First-principles data

We ran r2SCAN on r2SCAN+rVV10 geometries on a surface Al atom (bonded to F and 3 N; 1.7 Å below the adsorbate-free surface's top heavy atom) beside intact adsorbed GaMe3 on F-covered AlN(0001) (3 F per 4 topmost Al) (adsorbed at a surface density of 1.00 × 10¹⁴ per cm²) (remark: the slab has an unscreened polarization field; at best metastable, as a reacted form is lower; a bond of the surface opens) and found that its Bader atomic charge q(Al) in the electronic ground state is 2.43 e and its Bader atomic charge q(Al) in the core-hole final state, hole charge counted is 2.79 e.